DFT results

At the r²SCAN level, Mg2In12Sn5 [C2/m, No. 12] shows a mean Bader basin volume (Mg) of 8.3 Å³, a mean Bader basin volume (In) of 28.5 Å³ and a mean Bader basin volume (Sn) of 30.9 Å³.